crystal & space group & case & expt. & method & remark & highest phonon wavenumber at q = 0 (without LO–TO splitting) [1/cm] \\
\hline
L12 Ni3Ge & - & uniaxial strain ∥ [111]: +1.6%, transverse dimensions constant & - & r²SCAN & without LO-TO splitting & 292 \\
Ga2AgPt2 & P-3m1, #164 & - & - & HISS & without LO-TO splitting & 215 \\
IrAuTe2 & R-3m, #166 & - & - & LDA & without LO-TO splitting & 231 \\
yttrium(III) telluride & Fddd, #70 & - & - & PBEsol & without LO-TO splitting & 187 \\
ZnPtLa & P-6m2, #187 & - & - & rev-vdW-DF2 & without LO-TO splitting & 182 \\
In2Ga2AsP3 & R3m & at 1 GPa & - & PBEsol & without LO-TO splitting & 465 \\
VAg3Te4 & P-43m, #215 & biaxially strained by +1% in the (110) plane & - & HISS & without LO-TO splitting & 279 \\
clausthalite (lead selenide) & - & biaxially strained by +0.5% in the (110) plane & unstrained PbSe (NaCl type, Fm-3m): zone-centre TO phonon 44 cm⁻¹ (77 K) & rVV10 & without LO-TO splitting & 42 \\